First-principles data

| Compound | Case | Theory | Remark | Adsorption energy E_ads (negative = exothermic) [eV] |
|---|---|---|---|---|
| acetylacetone (enol) adsorbed on α-cristobalite SiO2(101) with 4.9 F per nm² | 0.61 intact molecules per nm² | HSE06-D3//r2SCAN+rVV10 | not checked against measurements | -0.54 |